Simulation summary

scheelite-type ZnCaF4, holes | HSE06+SOC (remark: The holes are so heavy that they may hop rather than move in bands, which the calculation assumes) | absolute Seebeck coefficient S(T = 900 K) at doping level N = 1e+18 cm⁻³ 892 μV/K | absolute Seebeck coefficient S(T = 900 K) at doping level N = 1e+19 cm⁻³ 694 μV/K | absolute Seebeck coefficient S(T = 900 K) at doping level N = 1e+20 cm⁻³ 495 μV/K | absolute Seebeck coefficient S(T = 900 K) at doping level N = 1e+21 cm⁻³ 297 μV/K
VAgOF4 (P2_1/c) | DFT-r2SCAN | root-mean-square displacement of Ag along one axis at 298 K 0.173 angstrom | root-mean-square displacement of V along one axis at 298 K 0.139 angstrom | root-mean-square displacement of O along one axis at 298 K 0.173 angstrom | root-mean-square displacement of F along one axis at 298 K 0.174 angstrom
MgSrGe (Pnma), n-type conduction | r²SCAN+SOC (remark: The undoped crystal's own electrons and holes change the coefficient by 10 μV/K or more up to 10¹⁹ per cm³ at 600 K and up to 10²⁰ at 900 K, and the second set's often at heavier doping and lower temperature too. Those values hang on the gap, and on giving electrons and holes the same relaxation time. r2SCAN usually makes a gap too narrow. HSE06 gives these bands a gap of 0.35 eV) | maximum power factor divided by relaxation time at 300 K with a Seebeck coefficient magnitude of at least 100 μV/K 14 ×10¹⁰ W/(m K² s)
AlScN2 (Pmc2_1), n-type conduction | r²SCAN+SOC | absolute Seebeck coefficient S(T = 900 K) at doping level N = 1e+18 cm⁻³ -789 μV/K | absolute Seebeck coefficient S(T = 900 K) at doping level N = 1e+19 cm⁻³ -591 μV/K | absolute Seebeck coefficient S(T = 900 K) at doping level N = 1e+20 cm⁻³ -394 μV/K | absolute Seebeck coefficient S(T = 900 K) at doping level N = 1e+21 cm⁻³ -205 μV/K
cubic ScN, n-type conduction | HSE06+SOC | absolute Seebeck coefficient S(T = 600 K) at doping level N = 1e+18 cm⁻³ -544 μV/K | absolute Seebeck coefficient S(T = 600 K) at doping level N = 1e+19 cm⁻³ -348 μV/K | absolute Seebeck coefficient S(T = 600 K) at doping level N = 1e+20 cm⁻³ -164 μV/K | absolute Seebeck coefficient S(T = 600 K) at doping level N = 1e+21 cm⁻³ -47 μV/K
hexagonal ZrO | DFT-r2SCAN (remark: without LO-TO splitting) | highest Γ-point phonon frequency 529 cm^-1
Sn2P2S6 (R-3) | r²SCAN and r²SCAN+rVV10 | ion-clamped dielectric constant 7.54 | ionic dielectric constant ε_ion 25.2 | index of refraction (n) 2.75 | birefringence 0.852 | normal-incidence reflectivity from ε_∞ 0.217 | α_e 39.4 Å³ per formula unit; vs lab value: Sn2P2S6 (Pc): refractive index = 2.8 (single crystal, at 1313 nm)
BiSrO3 (C2/c), holes | HSE06+SOC | absolute Seebeck coefficient S(T = 900 K) at doping level N = 1e+18 cm⁻³ 733 μV/K | absolute Seebeck coefficient S(T = 900 K) at doping level N = 1e+19 cm⁻³ 550 μV/K | absolute Seebeck coefficient S(T = 900 K) at doping level N = 1e+20 cm⁻³ 352 μV/K | absolute Seebeck coefficient S(T = 900 K) at doping level N = 1e+21 cm⁻³ 150 μV/K